- Sn₂CdNi(101̄0) (P3̄m1, #164), t_film = 14.6 Å: PBE density of states within about 0.2 eV of the Fermi energy 0.464 states/eV per atom
- TiTe₂ (titanium(IV) telluride) (Fd3̄m, #227), (001)-oriented surface, t_film = 8.1 Å: PBE (remark: doubtful) density of states within about 0.2 eV of the Fermi energy 0.280 states/eV per atom
- Ag₂SrSi₂(100) (I4/mmm, #139), t_film = 6.6 Å: vdW-DF-C09 (remark: doubtful) density of states within about 0.2 eV of the Fermi energy 0.353 states/eV per atom
- Hf₂S (dihafnium sulfide) (P6₃/mmc, #194), (101̄0)-oriented surface, t_film = 8.8 Å: PBE density of states within about 0.2 eV of the Fermi energy 0.901 states/eV per atom
- CoMnV₂(110) (P4/mmm, #123), t_film = 8.1 Å: PBEsol density of states within about 0.2 eV of the Fermi energy 0.917 states/eV per atom, spin polarization near EF 24.16 %, max. atomic spin moment ms 0.834 Bohr magnetons
- MoP (molybdenum monophosphide) (P6̄m2, #187), (112̄0)-oriented surface, t_film = 8.0 Å: revPBE density of states within about 0.2 eV of the Fermi energy 0.907 states/eV per atom
- BiRb₃(0001) (P6₃/mmc, #194), t_film = 17.4 Å: PBE density of states within about 0.2 eV of the Fermi energy 0.126 states/eV per atom
- Ge (P63/mmc), (0001) surface, 5.0 Å film: WC density of states within about 0.2 eV of the Fermi energy 0.308 states/eV per atom
- TiV3O8 (Immm), (010) surface, 9.7 Å film: PBEsol density of states within about 0.2 eV of the Fermi energy 0.294 states/eV per atom, spin polarization near EF 97.56 %, max. atomic spin moment ms 1.640 Bohr magnetons
- Sn (elemental tin), thin (100)-oriented layer, about 9 Å thick, with aluminum in place of the outermost tin: PBEsol density of states within about 0.2 eV of the Fermi energy 0.509 states/eV per atom
- delta′-Ti2N (I41/amd): BLYP density of states within about 0.2 eV of the Fermi energy 0.476 states/eV per atom
- MoTiN(110) (Imma, #74), t_film = 5.9 Å: PBEsol density of states within about 0.2 eV of the Fermi energy 0.797 states/eV per atom
- SrAg2, (110) film, about 8 Å thick: PBE density of states within about 0.2 eV of the Fermi energy 0.491 states/eV per atom
- Sn₂TaS₃Se₃ (Cm, #8), nanosheet, 1-layer: PBE+D3(BJ) density of states within about 0.2 eV of the Fermi energy 0.196 states/eV per atom
- Au3Bi (Pmmn), (100) surface, 9.3 Å film: PBE density of states within about 0.2 eV of the Fermi energy 0.377 states/eV per atom
- Al₂CoIr (P4/mmm, #123): PBEsol density of states within about 0.2 eV of the Fermi energy 0.314 states/eV per atom, mean Fermi speed 3.927 10⁵ m/s, spin polarization near EF 14.64 %, max. atomic spin moment ms 0.245 Bohr magnetons